DFT results

r2SCAN+rVV10 gives the (001) surface of As1 Sb1 Te3 in Pnma, No. 62 a VBM depth below vacuum of 4.97 eV.
DFT-r2SCAN predicts that the (010) surface of Al1 Mg2 N4 Ta1 in Pmn2_1, No. 31 has a VBM depth below vacuum of 4.66 eV.